DFT results

Within rev-vdW-DF2, the splitting of an adsorbed O2 molecule into 2 O adatoms on Cl-precovered Ru(0001), Cl coverage 5.9 nm⁻² (in-plane cell area 1.02 nm²) is found to have a d(O–O) at the saddle point for the bond being cleaved of 1.58 angstrom, a modulus of the imaginary harmonic frequency of the transition structure on a rigid slab of 434 cm-1, a total net Bader charge of the adsorbed species in the TS geometry of -0.94 e and a ZPE correction to E_a,fwd of -0.03 eV.